r2SCAN+rVV10 predicts that AuCl6Cs2I [I4/mmm] has a magnitude of CQ(I) of 2523 MHz and a max. NQR freq. (I) of 757 MHz.
DFT (r2SCAN) predicts that Ni3Sc2Sr [P4/mmm] has a magnitude of CQ(Sc) of 11.2 MHz and a max. NQR freq. (Sc) of 2.41 MHz.
DFT (r2SCAN) gives Au2CuLa [C2/c] a magnitude of CQ(Cu) of 39.3 MHz and a max. NQR freq. (Cu) of 19.8 MHz.
DFT (r2SCAN) gives F8NbRb3 [P6_3mc] a magnitude of CQ(Nb) of 37.9 MHz and a max. NQR freq. (Nb) of 6.31 MHz.
DFT (r2SCAN) gives Ca2InNi4Sn3 [P-4m2] a magnitude of CQ(In) of 46.8 MHz and a max. NQR freq. (In) of 7.79 MHz.
r2SCAN+U predicts that wolframite-type MoNiO4 [P2/c] has a magnitude of CQ(Mo) of 5.36 MHz and a max. NQR freq. (Mo) of 1.44 MHz.
r2SCAN+U gives CrF6MgNa [P-31c] a magnitude of CQ(Mg) of 3.41 MHz, a max. NQR freq. (Mg) of 1.02 MHz, a principal EFG component Vzz at the Cr site of 0.82 ×10²¹ V/m², a η of the EFG at Cr of 0.00, a magnitude of CQ(Cr) of 2.96 MHz and a max. NQR freq. (Cr) of 1.48 MHz.
r2SCAN+rVV10 predicts that AlClK6Te4 [P6_3mc] has a magnitude of CQ(Cl) of 0.309 MHz and a max. NQR freq. (Cl) of 0.155 MHz.
r2SCAN+rVV10 predicts that ClI3Ru [Cmcm] has a magnitude of CQ(Cl) of 33.1 MHz and a max. NQR freq. (Cl) of 16.5 MHz.
r2SCAN+rVV10 gives C3H8ON2 [P2_12_12] a magnitude of CQ(N) of 4.72 MHz and a max. NQR freq. (N) of 3.88 MHz.
r2SCAN+rVV10 gives GaOSr3 [Pm-3m] a magnitude of CQ(Ga) of 14.4 MHz, a max. NQR freq. (Ga) of 7.22 MHz, a principal EFG component Vzz at the O site of -0.76 ×10²¹ V/m², a η of the EFG at O of 0.00, a magnitude of CQ(O) of 0.469 MHz and a max. NQR freq. (O) of 0.141 MHz.
r2SCAN+U gives Be2F8RbV [R-3] a magnitude of CQ(Be) of 0.526 MHz, a max. NQR freq. (Be) of 0.263 MHz, a principal EFG component Vzz at the V site of 8.14 ×10²¹ V/m², a η of the EFG at V of 0.00, a magnitude of CQ(V) of 10.2 MHz and a max. NQR freq. (V) of 2.19 MHz.
DFT (r2SCAN) gives FrLi(NH2)2 [P6222] a magnitude of CQ(H) of 0.269 MHz and a max. NQR freq. (H) of 0.210 MHz.
DFT (r2SCAN) predicts that Ca2Ga3GeZn4 [P-4m2] has a magnitude of CQ(Ge) of 36.6 MHz and a max. NQR freq. (Ge) of 6.10 MHz.
r2SCAN+U gives Li4CrNbO6 [C2] a magnitude of CQ(Nb) of 18.9 MHz and a max. NQR freq. (Nb) of 3.04 MHz.
DFT (r2SCAN) gives CoGaMnSe4 [P4_122] a magnitude of CQ(Mn) of 5.60 MHz, a max. NQR freq. (Mn) of 1.60 MHz, a principal EFG component Vzz at the Ga site of 0.72 ×10²¹ V/m², a η of the EFG at Ga of 0.54, a magnitude of CQ(Ga) of 2.97 MHz and a max. NQR freq. (Ga) of 1.56 MHz.
r2SCAN+U gives CoCu2O6Se [C2/c] a magnitude of CQ(Co) of 105 MHz, a max. NQR freq. (Co) of 22.0 MHz, a principal EFG component Vzz at the Se site of 7.29 ×10²¹ V/m² and a η of the EFG at Se of 0.76.
DFT (r2SCAN) gives Mg2Ni3P [P6_3/mmc] a magnitude of CQ(Ni) of 15.0 MHz, a max. NQR freq. (Ni) of 7.98 MHz, a principal EFG component Vzz at the P site of -2.25 ×10²¹ V/m² and a η of the EFG at P of 0.00.
DFT (r2SCAN) gives Co3Ga4Mg2 [Fmmm] a magnitude of CQ(Ga) of 36.5 MHz and a max. NQR freq. (Ga) of 19.4 MHz.
r2SCAN+rVV10 gives AuNaSe2Sr [P2/c] a magnitude of CQ(Sr) of 20.1 MHz, a max. NQR freq. (Sr) of 3.34 MHz, a principal EFG component Vzz at the Se site of 22.8 ×10²¹ V/m² and a η of the EFG at Se of 0.07.
r2SCAN+rVV10 gives NbSbF10 [P-1] a magnitude of CQ(Sb) of 121 MHz and a max. NQR freq. (Sb) of 33.6 MHz.
r2SCAN+U predicts that Cl2FInMn [P4/mmm] has a magnitude of CQ(In) of 9.78 MHz, a max. NQR freq. (In) of 1.63 MHz, a principal EFG component Vzz at the Cl site of 6.20 ×10²¹ V/m², a η of the EFG at Cl of 0.51, a magnitude of CQ(Cl) of 12.2 MHz and a max. NQR freq. (Cl) of 6.38 MHz.
r2SCAN+rVV10 gives C17H12BrNO [P-1] a magnitude of CQ(N) of 3.69 MHz, a max. NQR freq. (N) of 2.97 MHz, a principal EFG component Vzz at the Br site of 73.0 ×10²¹ V/m², a η of the EFG at Br of 0.08, a magnitude of CQ(Br) of 545 MHz and a max. NQR freq. (Br) of 273 MHz.
r2SCAN+U gives CeCl6InSr [P-31c] a magnitude of CQ(In) of 14.1 MHz, a max. NQR freq. (In) of 2.35 MHz, a principal EFG component Vzz at the Cl site of -3.30 ×10²¹ V/m², a η of the EFG at Cl of 0.55, a magnitude of CQ(Cl) of 6.52 MHz and a max. NQR freq. (Cl) of 3.42 MHz.